Q: What does PBEsol on HSE06 geometries give for a titanium–barium defect pair (Ti_Hf–Ba_Hf) in m-HfO2 (charge -1, spin 1/2, about C1 symmetry, nucleus: Hf with 7 O at 2.04 to 2.20 Å, 2.15 Å from the atom with the most spin) (remark: this charge is never the stable one; the isotropic part lacks core polarization)?
A: The isotropic ¹⁷⁷Hf hyperfine coupling a is -9.34 MHz and the axial ¹⁷⁷Hf hyperfine coupling b (A∥ = a + 2b) is -0.44 MHz.

Q: What does r²SCAN on HSE06 geometries give for manganese replacing hafnium (Mn_Hf) in Hf1 O4 Zr1 [Pc] (polar orthorhombic phase, Hf and Zr in alternate (001) planes, charge -2, spin 5/2, about C1 symmetry, nucleus: Hf with 7 O at 2.05 to 2.28 Å, 3.69 Å from the atom with the most spin) (remark: hardly checked against measurements for such a metal; the isotropic part lacks core polarization)?
A: The isotropic ¹⁷⁷Hf hyperfine coupling a is 0.66 MHz and the axial ¹⁷⁷Hf hyperfine coupling b (A∥ = a + 2b) is 0.09 MHz.